Calculated properties

1. vacant O site near the boundary between Al2O3 and In0.5Ga0.5As(110), 1.1 Å into the amorphous Al2O3 from interface 1, the upper (110) face of In0.5Ga0.5As against Al2O3, total charge +1, reaction: H in the O vacancy → the vacancy + H on a nearby anion: r²SCAN (remark: one path at one site in one model; the reactants have a lower arrangement; only H's modes are counted, with one too many at the saddle; not checked against measurements) change in forward barrier height due to zero-point energy, for hydrogen -0.068 eV, zero-point energy contribution to the forward reaction barrier for deuterium -0.048 eV, ZPE correction to the reverse activation energy (H) -0.149 eV, ZPE(transition state) − ZPE(final state) for deuterium -0.106 eV, zero-point energy correction to the reaction energy, with hydrogen 0.081 eV, ΔZPE of reaction for D 0.057 eV
2. a regular N atom near the interface of Si3N4 on Si(001), 2.3 Å into the amorphous Si3N4 from interface 2, total charge +1, reaction: H in a bond of the channel → H on the interface's N: r²SCAN (remark: one path at one site in one model; only H's modes are counted; not checked against measurements) change in forward barrier height due to zero-point energy, for hydrogen -0.090 eV, zero-point energy contribution to the forward reaction barrier for deuterium -0.064 eV, ZPE correction to the reverse activation energy (H) -0.198 eV, ZPE(transition state) − ZPE(final state) for deuterium -0.140 eV, zero-point energy correction to the reaction energy, with hydrogen 0.107 eV, ΔZPE of reaction for D 0.076 eV